Calculated properties

Formula; Case; Theory; Remark; ¹⁷O NMR quadrupolar coupling parameter C_Q [MHz]
amorphous InGaZnO4; O atom (bonded to 2 In, 1 Ga and 1 Zn at 1.94 to 2.20 Å), defect-free quenched configuration #5; LAK on r2SCAN geometries; "such values missed their lab check; a learned potential made the glass"; -1.91